DFT results

Within r2SCAN+rVV10, CdI2-type HfS2 is found to have an E_form of -1.8 eV/atom.